DFT results

β-trisilicon tetranitride, vacancy–Ge complex (V_Si–Ge_Si), charge -1, spin 1/2, about C1 symmetry, nucleus: N with 1 N at 1.48 Å, 1 Si at 1.76 Å and 1 Ge at 1.80 Å, part of the defect, 4.04 Å from the atom with the most spin | PBEsol on HSE06 geometries (remark: the sign means little, as η is near 1) | quadrupole coupling eQVzz/h of ¹⁴N: -6.54 MHz